Calculations on tetragonal CuInSn in P42/mmc with PBEsol yield a near-Fermi-level density of states (DOS, window half-width ≈ 0.4 eV) of 0.334 states/eV per atom.
Calculations on hexagonal Nb3SnS6 in P6322 with vdW-DF-cx yield a near-Fermi-level density of states (DOS, window half-width ≈ 0.4 eV) of 0.345 states/eV per atom.
With GFN1-xTB (tight binding), we obtain for TaNb2WSe8 in Pmm2 a near-Fermi-level density of states (DOS, window half-width ≈ 0.4 eV) of 0.692 states/eV per atom.
With r2SCAN, we obtain for FeIr2Al4 in P4/mmm a near-Fermi-level density of states (DOS, window half-width ≈ 0.4 eV) of 0.292 states/eV per atom and a ΔE vs. I4/mmm order of -20.40 meV/atom.
Calculations on trigonal Nb2CN in P-3m1 ((10-10)-plane biaxial strain: -0.75%) with r2SCAN yield a near-Fermi-level density of states (DOS, window half-width ≈ 0.4 eV) of 0.372 states/eV per atom, an E_strained − E_unstrained of 2.674 meV/atom and an average in-plane stress (σxx + σyy)/2 (tensile > 0) of -5.070 GPa.
Calculations on orthorhombic PuCo2Si2 in Fmmm with r2SCAN yield a near-Fermi-level density of states (DOS, window half-width ≈ 0.4 eV) of 0.731 states/eV per atom, a spin polarisation of the electronic states near the Fermi level of -3.86 % and a highest spin magnetic moment among all atomic sites of 4.913 Bohr magnetons.
Calculations on Hf3TiC2S2 in P-3m1 (+1.2% biaxial strain in the (0001) plane) with PBEsol (remark: doubtful: the average over energy may be far from the value at the Fermi level itself, and can even change the other way) yield a near-Fermi-level density of states (DOS, window half-width ≈ 0.4 eV) of 0.221 states/eV per atom.
Calculations on hexagonal LaAlBi2 in P6/mmm with r2SCAN (remark: doubtful) yield a near-Fermi-level density of states (DOS, window half-width ≈ 0.4 eV) of 0.244 states/eV per atom.